{"compound": "Gd0.125Y0.875AlO3", "space_group": "#62", "system": "chemically disordered alloy", "method": "r²SCAN", "alloy mixing energy E_mix [meV per atom]": 0.7, "net spin magnetization [μ_B/atom]": 0.00}
{"compound": "Ni0.375Mg0.625WO4", "space_group": "P2/c", "system": "random alloy", "method": "r2SCAN+U", "alloy mixing energy E_mix [meV per atom]": 0.6, "net spin magnetization [μ_B/atom]": 0.00}
{"compound": "W0.75Cr0.25Te2", "space_group": "#194", "system": "chemically disordered alloy", "method": "r2SCAN+rVV10", "alloy mixing energy E_mix [meV per atom]": 29.0, "alloy interaction parameter [eV per shared site]": 0.464, "net spin magnetization [μ_B/atom]": 0.00, "excess volume relative to Vegard's law [%]": 0.1}
{"compound": "(Mn0.25Ca0.75)2SiO4", "space_group": "#62", "system": "chemically disordered alloy", "method": "r2SCAN+U", "alloy mixing energy E_mix [meV per atom]": 8.1, "alloy interaction parameter [eV per shared site]": 0.151, "net spin magnetization [μ_B/atom]": 0.00, "excess volume relative to Vegard's law [%]": -0.1}